Calculated properties

With scalar-relativistic r²SCAN, we obtain for an isolated system of one neutral carbon atom and one neutral ruthenium atom (lowest electronic state found, unrestricted calculation) a number of spin-up minus spin-down electrons with the atoms 0.15 Å apart of 2, a number of spin-up minus spin-down electrons with the atoms 0.2 Å apart of 0.00, a number of spin-up minus spin-down electrons with the atoms 0.25 Å apart of 0.00, a number of spin-up minus spin-down electrons with the atoms 0.3 Å apart of 0.00, a number of spin-up minus spin-down electrons with the atoms 0.35 Å apart of 0.00 and a number of spin-up minus spin-down electrons with the atoms 0.4 Å apart of 0.00.
Calculations on an isolated system of one neutral yttrium atom and one neutral rhodium atom (lowest electronic state found, unrestricted calculation) with scalar-relativistic r²SCAN (remark: spin-contaminated, so the true ground state's may differ) yield a number of spin-up minus spin-down electrons with the atoms 0.35 Å apart of 0.00, a number of spin-up minus spin-down electrons with the atoms 0.4 Å apart of 2, a number of spin-up minus spin-down electrons with the atoms 1.5 Å apart of 0.00 and a number of spin-up minus spin-down electrons with the atoms 1.6 Å apart of 0.00.
With scalar-relativistic r²SCAN, we obtain for an isolated system of one neutral germanium atom and one neutral molybdenum atom (lowest electronic state found, unrestricted calculation) a number of spin-up minus spin-down electrons with the atoms 0.7 Å apart of 0.00, a number of spin-up minus spin-down electrons with the atoms 0.8 Å apart of 0.00, a number of spin-up minus spin-down electrons with the atoms 0.9 Å apart of 0.00, a number of spin-up minus spin-down electrons with the atoms 1 Å apart of 0.00, a number of spin-up minus spin-down electrons with the atoms 1.1 Å apart of 0.00 and a number of spin-up minus spin-down electrons with the atoms 1.2 Å apart of 2.
Calculations on an isolated system of one neutral sodium atom and one neutral krypton atom (lowest electronic state found, unrestricted calculation) with scalar-relativistic r²SCAN yield a number of spin-up minus spin-down electrons with the atoms 0.2 Å apart of 3, a number of spin-up minus spin-down electrons with the atoms 0.25 Å apart of 3, a number of spin-up minus spin-down electrons with the atoms 0.3 Å apart of 3, a number of spin-up minus spin-down electrons with the atoms 0.35 Å apart of 1, a number of spin-up minus spin-down electrons with the atoms 0.4 Å apart of 1 and a number of spin-up minus spin-down electrons with the atoms 0.45 Å apart of 1.